| compound | symmetry | system | functional | net unpaired spin inside the atomic Voronoi polyhedron [electrons] |
|---|---|---|---|---|
| monoclinic HfO2 | P2_1/c, monoclinic | Y-on-Hf substitution adjacent to interstitial H, charge +1, spin 1/2, about C1 symmetry, nucleus: Hf with 7 O at 2.04 to 2.23 Å, 2.14 Å from the atom with the most spin | r²SCAN on HSE06 geometries | -0.015 |